Simulation summary

1. gaseous MoCl3(NMe2), name: trichloro(dimethylamido)molybdenum: G0W0@ωB97X-D3(BJ)//ωB97X-D3(BJ) (remark: not checked against measurements) binding energy of occupied level 13, counted from the highest, with levels of like energy grouped 13.4 eV, binding energy of occupied level 14, counted from the highest, with levels of like energy grouped 13.6 eV, binding energy of occupied level 15, counted from the highest, with levels of like energy grouped 14.4 eV, binding energy of occupied level 16, counted from the highest, with levels of like energy grouped 15.0 eV, binding energy of occupied level 17, counted from the highest, with levels of like energy grouped 16.5 eV, binding energy of occupied level 18, counted from the highest, with levels of like energy grouped 16.7 eV